r2SCAN run on LaNi2S4 [I41/a], spins alternating (110) planes (remark: doubtful) finished: mean atomic volume = 19.0 Å³ per atom